Formula & Space group & Case & Theory & Remark & Result \\
\hline
triclinic K3AlAs2 & P-1 & Tm-on-K substitution, site 2i at 0.46 0.42 0.31, in the growth that favours it most & r2SCAN+rVV10 with HSE06 band edges & further charges may be stable & formation energy with Fermi level at valence band top (charge +2) 0.07 eV; formation energy with Fermi level at valence band top (charge +1) 0.71 eV; formation energy with Fermi level at valence band top (charge 0) 1.60 eV \\
tetragonal MnFeAs & P4/nmm & neutral As vacancy, As-rich & r²SCAN & - & formation energy 2.08 eV \\
half-Heusler NiZnSb & - & Si in dilute solid solution & r²SCAN & it replaces Zn & heat of solution at saturation 0.56 eV; change of volume -1.3 Å³ per solute atom \\
cubic YBi12O20 & I23 & (110) surface, terminated by Bi over 2 O & r²SCAN & - & outer atoms move out from slab middle (Bi) 0.00 Å \\
monoclinic zirconia & - & Ca–Ta complex (Ca_Zr–Ta_Zr) & HSE06 & - & net spin moment (charge -1) 0 μB; net spin moment (charge -2) 1 μB \\
orthorhombic aluminum molybdate & - & Nb-on-Mo substitution, site 8d at 0.15 0.1 0.38 & r2SCAN with HSE06 band edges & - & emission width at 300 K (electron capture at charge 0) 0.66 eV \\
orthorhombic ErRh3Si2 & Imma & (011) surface, terminated by a half layer of Rh over Er & r²SCAN & - & surface energy 2.10 J/m2 \\
K2Zn(H2P2O7)2·2H2O & P-1 & N on O's site, site 2i at 0.24 0.49 0.83, in the growth that favours it most & r2SCAN with HSE06 band edges & - & formation energy with Fermi level at valence band top (charge +2) 2.35 eV; formation energy with Fermi level at valence band top (charge 0) 3.98 eV; formation energy with Fermi level at valence band top (charge -1) 6.58 eV \\
CuRh0.267Ga0.733O2 & R-3m & statistically disordered mixed crystal & r²SCAN & - & mixing energy -7.9 meV/atom; interaction parameter -0.161 eV per shared site; density 6.51 g/cm³; volume above Vegard's law 0.0 % \\
orthorhombic FeAl2 & Fddd & (001) surface, terminated by FeAl2 over FeAl2, from the bulk band edges & HSE06 & - & electron affinity 4.08 eV \\
CuGeAsS & R3m & F on S's site, in the growth that favours it most & r2SCAN with HSE06 band edges & - & formation energy with Fermi level at valence band top (charge +1) 0.77 eV; formation energy with Fermi level at valence band top (charge 0) 1.14 eV; formation energy with Fermi level at valence band top (charge -1) 1.57 eV \\
bixbyite yttrium oxide & - & Sn-on-Y substitution, site 8a at 0 0 0 & DD-RSH-CAM & - & emission width at 300 K (hole capture at charge -2) 0.71 eV \\
MgAl2SiN4 & I-42m & Li on Mg's site & r2SCAN with HSE06 band edges & further charges may be stable & zero phonon line (electron capture at charge 0) 3.10 eV; relaxation energy (electron capture at charge 0) 0.85 eV; mean phonon energy (electron capture at charge 0) 78 meV; lower bound on the Huang Rhys factor (electron capture at charge 0) 10.9; classical barrier to nonradiative capture (electron capture at charge 0) 1.48 eV; emission peak if radiative (electron capture at charge 0) 2.24 eV \\
HfO2 & Pca21 & interstitial Li & r2SCAN with HSE06 band edges & further charges may be stable & unpaired electrons (charge +1) 0.00; unpaired electrons (charge 0) 1 \\
β-silicon carbide & - & P–P complex (P_Si–P_Si) & r²SCAN & - & lowest energy found relative to the nearest pair (charge +2, 4.36 Å apart) -0.17 eV \\
Cu2ZrTe3 & C2/m & Sb on Te's site, site 4i at 0.25 0 0.22, in the growth that favours it most & r2SCAN+rVV10 with HSE06 band edges & - & formation energy with Fermi level in mid gap 0.52 eV \\